Simulation summary

product complex for the gas-phase ligand-exchange reaction HfHCl3 + SiH4 → HfH2Cl2 + SiH3Cl, spin multiplicity 1 | ωB97X-D3(BJ) | d(Hf–Cl) for the bond broken by the reaction: 2.73 Å | Mayer bond index of the Hf-Cl bond that the reaction cleaves: 0.32 | d(Si–H) for the bond broken by the reaction: 2.67 Å | Mayer bond index of the Si-H bond that the reaction cleaves: 0.04 | Hf-H bond distance (bond that forms during the reaction): 1.86 Å | Mayer bond order of the Hf–H bond formed in the reaction: 0.92